| compound | symmetry | method | result | experiment |
|---|---|---|---|---|
| MnNi3 | Pmmn | r2SCAN meta-GGA | imaginary dielectric function ε2 (interband only) at 0.5 eV 49; imaginary dielectric function ε2 (interband only) at 0.75 eV 35; imaginary dielectric function ε2 (interband only) at 1 eV 37; imaginary dielectric function ε2 (interband only) at 1.25 eV 31; imaginary dielectric function ε2 (interband only) at 1.5 eV 30; imaginary dielectric function ε2 (interband only) at 2 eV 21 | - |
| Se2Sr | Pnma | r2SCAN+rVV10 | electron effective mass mn* (density of states) 0.84 m₀; effective density of states in the conduction band at room temperature 1.9e+19 cm^-3; E_CB2 − E_CB1 0.00 eV; mh 0.49 m₀; hole DOS mass mdh 1.2 m₀; hole effective density of states (Nv) at room temperature 3.2e+19 cm^-3 | - |
| CaMg3Zn8 | P3m1 | r2SCAN meta-GGA | EFG Vzz (Ca) -0.19 ×10²¹ V/m²; asymmetry parameter η of the Ca EFG tensor 0.00; magnitude of the Ca quadrupole coupling constant 0.192 MHz; highest zero-field quadrupole resonance frequency of the Ca nuclei 0.041 MHz | - |
| Ba2GaO6W | R-3m | r2SCAN+U | D_calc 7.55 g/cm3 | - |
| Ba2MnO6Ti | Fm-3m | r2SCAN+U shifted to the HSE06 gap | direct-transition absorption onset at α = 10 × 10⁴ cm⁻¹ 3.03 eV; direct-transition absorption coefficient α(589 nm) 0.00 per μm; ideal solar cell efficiency η (thickness L = 0.5 μm, direct absorption) 5.4 % | - |
| Cu2ZrTe2S | C2/m | r2SCAN meta-GGA | me* along b 0.46 m₀; effective mass mn* for electrons 4° away from the a axis 1.1 m₀; electron m* at 4° relative to the a–b plane normal 3.5 m₀ | - |
| Ga8NiZr2 | P4/mmm | r2SCAN meta-GGA | atomic volume 16.4 Å^3/atom | - |
| Ga2Se3 (digallium triselenide) | I41md | r2SCAN meta-GGA | bandgap (r2SCAN, SOC not included) 2.32 eV | Ga2Se3 (β, Cc): band gap 1.96 eV (300 K, indirect, electroabsorption) |
| Ge4InPd3Sr2 | P-4m2 | r2SCAN meta-GGA | bare Drude plasma energy 4.78 eV; minimum unscreened ħω_p over polarizations 3.57 eV; energy of the lowest plasmon mode 12.92 eV; plasmonic quality factor −ε1/ε2 at 633 nm 0.40; solar-weighted absorptance of an optically thick sample 39 %; VLT (10 nm film) 40 % | - |
| SrPt2SnSb | P4/nmm | r2SCAN meta-GGA | bare Drude plasma energy 4.88 eV; minimum unscreened ħω_p over polarizations 4.23 eV; energy of the lowest plasmon mode 13.17 eV; plasmonic quality factor −ε1/ε2 at 633 nm 0.42; solar-weighted absorptance of an optically thick sample 41 %; VLT (10 nm film) 36 % | - |
| As2CoNi | P-3m1 | r2SCAN meta-GGA | electron occupation of the 3d subshell per cobalt atom 8.0; occupied Co 3d band center relative to the Fermi level -2.02 eV; electron occupation of the 3d subshell per nickel atom 8.8; occupied Ni 3d band center relative to the Fermi level -2.52 eV; electron occupation of the 4s subshell per arsenic atom 1.7; occupied As 4s band center relative to the Fermi level -11.86 eV | - |
| Ca3Ge3V2O12 | P-1 | r2SCAN+U | average QTAIM atomic volume of Ca 11.2 Å³; average QTAIM atomic volume of Ge 7.9 Å³; average QTAIM atomic volume of V 7.9 Å³; average QTAIM atomic volume of O 13.5 Å³ | - |
| Ag2C2O6Rb | P-1 | r2SCAN meta-GGA | unscreened plasma frequency 1.44 eV; root mean square (RMS) electron velocity on the Fermi surface 2.44 ×10⁵ m/s; product of resistivity and mean free path 58.4 ×10⁻¹⁶ Ω m²; minimum plasma frequency 0.11 eV; largest principal plasma frequency 2.46 eV; resistivity scaling figure of merit ρλ for the best axis 20.0 ×10⁻¹⁶ Ω m² | - |
| CaCe2Te4 | I-42d | r2SCAN+rVV10 | atomic volume 31.4 Å^3/atom | - |
| Ta3ZnC2 | P63/mmc | r2SCAN meta-GGA | imaginary dielectric function ε2 (interband only) at 0.5 eV 28; imaginary dielectric function ε2 (interband only) at 0.75 eV 38; imaginary dielectric function ε2 (interband only) at 1 eV 33; imaginary dielectric function ε2 (interband only) at 1.25 eV 29; imaginary dielectric function ε2 (interband only) at 1.5 eV 32; imaginary dielectric function ε2 (interband only) at 2 eV 30 | - |
| C2H2CuN3 | P-1 | r2SCAN+rVV10 | enthalpy of formation 0.06 eV atom⁻¹ | - |
| CaLa2Zn8 | Immm | r2SCAN meta-GGA | intensity reflection coefficient at 450 nm 57 %; intensity reflection coefficient at 550 nm 61 %; intensity reflection coefficient at 633 nm 62 %; intensity reflection coefficient at 650 nm 63 % | - |
| BiI6In2Rb | R3 | r2SCAN+rVV10 | average QTAIM atomic volume of Rb 31.5 Å³; average QTAIM atomic volume of Bi 24.9 Å³; average QTAIM atomic volume of In 31.1 Å³; average QTAIM atomic volume of I 54.6 Å³ | - |
| FrYS2 | R-3m | r2SCAN+rVV10 | electron effective mass mn* (density of states) 1.1 m₀; effective density of states in the conduction band at room temperature 3.1e+19 cm^-3; E_CB2 − E_CB1 1.92 eV; mh 1.3 m₀; hole DOS mass mdh 2.2 m₀; hole effective density of states (Nv) at room temperature 8.1e+19 cm^-3 | - |
| F6PuRh | R-3 | r2SCAN meta-GGA | calculated band-gap energy 0.58 eV | - |
| Sc4Ir2Zn | R-3m | r2SCAN meta-GGA | wavelength at the reflectance minimum 450 nm; reflectance at the dip 38 % | - |
| AsPt2 | C2/m | r2SCAN meta-GGA | ρλ figure of merit along the worst transport axis 16.5 ×10⁻¹⁶ Ω m² | - |
| BaInPtZn | R3m | r2SCAN meta-GGA | shear elastic modulus 18.3 GPa; Young's modulus E 49.4 GPa; Poisson ratio (ν) 0.35; D_calc 7.98 g/cm3; bulk modulus B 53.9 GPa; Ranganathan–Ostoja-Starzewski anisotropy index 1.2 | - |
| LiBiF6 (lithium hexafluorobismuthate) | R-3 | r2SCAN meta-GGA | valence-band hole effective mass within the ab plane 11 m₀; mh* along c 16 m₀ | - |